{"formula": "MgCd2HgS4", "sg": "I-42m", "case": "+1% biaxial strain in the (001) plane, other dimensions held", "xc": "r2SCAN", "remark": "without LO-TO splitting", "highest phonon wavenumber at q = 0 (without LO–TO splitting) [cm-1]": 331}
{"formula": "Al5Zn", "sg": "P-6m2", "xc": "PET-MAD-S 1.6 (machine-learned potential)", "remark": "without LO-TO splitting", "highest phonon wavenumber at q = 0 (without LO–TO splitting) [cm-1]": 319}
{"formula": "AgCoPd2As2", "sg": "P-4m2, No. 115", "xc": "PBEsol", "remark": "without LO-TO splitting", "highest phonon wavenumber at q = 0 (without LO–TO splitting) [cm-1]": 231}
{"formula": "Cd5S3Se2", "sg": "R-3m, No. 166", "xc": "r2SCAN", "remark": "without LO-TO splitting", "highest phonon wavenumber at q = 0 (without LO–TO splitting) [cm-1]": 268}